DFT results

- Al2PAsO8 (space group Cmmm), +1.2% shear strain between [001] and [100]: LDA total energy per atom referenced to zero strain 0.905 meV atom⁻¹, shearing stress 2.883 GPa
- NaFeS<sub>3</sub> (space group R-3), +2% equibiaxial strain in (0001), other strain components zero: HSE total energy per atom referenced to zero strain 7.358 meV atom⁻¹, ⟨σ<sub>∥</sub>⟩ (tension positive) 2.931 GPa
- VFe<sub>4</sub>AlSi<sub>2</sub> (space group R-3m), under biaxial strain of -1.5% in the (10-10) plane: SevenNet-l3i5 (machine-learned potential) total energy per atom referenced to zero strain 5.533 meV atom⁻¹, ⟨σ<sub>∥</sub>⟩ (tension positive) -5.372 GPa
- SrAsH (space group P21/m), +1.6% biaxial strain in the (010) plane: r²SCAN total energy per atom referenced to zero strain 2.385 meV atom⁻¹, ⟨σ<sub>∥</sub>⟩ (tension positive) 1.043 GPa
- BaSrCa<sub>2</sub>Sb<sub>2</sub>O (space group I4mm), under biaxial strain of -2.4% in the (001) plane: GGA-PBEsol total energy per atom referenced to zero strain 11.51 meV atom⁻¹, ⟨σ<sub>∥</sub>⟩ (tension positive) -2.814 GPa
- ZnTa<sub>2</sub>O<sub>6</sub> (zinc tantalate) (space group P4<sub>2</sub>/mnm), ε_[001] = +3%, uniaxial: GGA-PBEsol total energy per atom referenced to zero strain 8.151 meV atom⁻¹, stress along the uniaxial loading direction (positive for tension) 7.538 GPa
- Rb<sub>2</sub>TeO<sub>2</sub>F<sub>4</sub> (space group I4/m), ε_[001] = -0.8%, uniaxial: MS-PBEl total energy per atom referenced to zero strain 0.153 meV atom⁻¹, stress along the uniaxial loading direction (positive for tension) -0.127 GPa
- ZrSHCl (space group R3m), +2.4% uniaxial deformation along [1-100], cell otherwise fixed: PET-OMat-S+D3(BJ) (machine-learned potential) total energy per atom referenced to zero strain 4.946 meV atom⁻¹, stress along the uniaxial loading direction (positive for tension) 3.862 GPa
- beta-tellurium trioxide, under biaxial strain of -0.8% in the (10-10) plane: r²SCAN total energy per atom referenced to zero strain 1.427 meV atom⁻¹, ⟨σ<sub>∥</sub>⟩ (tension positive) -2.504 GPa
- CdZn<sub>3</sub>Se<sub>2</sub>Te<sub>2</sub> (space group Cm), under biaxial strain of +2.4% in the (001) plane: GGA-PBEsol total energy per atom referenced to zero strain 6.969 meV atom⁻¹, ⟨σ<sub>∥</sub>⟩ (tension positive) 1.722 GPa
- beta-TaNO (space group P21/c), +0.8% biaxial strain in the (010) plane: r2SCAN+D3(BJ)-ATM+SOC total energy per atom referenced to zero strain 2.219 meV atom⁻¹, ⟨σ<sub>∥</sub>⟩ (tension positive) 4.158 GPa
- nickel(II) orthosilicate spinel, under biaxial strain of +3% in the (111) plane: PET-OMat-S (machine-learned potential) total energy per atom referenced to zero strain 18.65 meV atom⁻¹, ⟨σ<sub>∥</sub>⟩ (tension positive) 10.06 GPa
- GeSi<sub>2</sub> (space group P-3m1), under biaxial strain of -1.5% in the (0001) plane: r²SCAN total energy per atom referenced to zero strain 6.756 meV atom⁻¹, ⟨σ<sub>∥</sub>⟩ (tension positive) -3.451 GPa
- NaLa2TaO6 (space group P21/c), -0.8% biaxial strain in the (010) plane: GGA-PBEsol total energy per atom referenced to zero strain 0.900 meV atom⁻¹, ⟨σ<sub>∥</sub>⟩ (tension positive) -1.329 GPa
- ZnMoO<sub>4</sub> (zinc molybdate) (space group P2<sub>1</sub>/c), under biaxial strain of -0.5% in the (001) plane: GGA-PBEsol total energy per atom referenced to zero strain 0.060 meV atom⁻¹, ⟨σ<sub>∥</sub>⟩ (tension positive) -0.083 GPa
- rhombohedral Ca3SiO5 (space group R3m), -0.5% uniaxial strain along [0001]: rigid-ion Morse (force field) total energy per atom referenced to zero strain 0.138 meV atom⁻¹, stress along the uniaxial loading direction (positive for tension) -0.630 GPa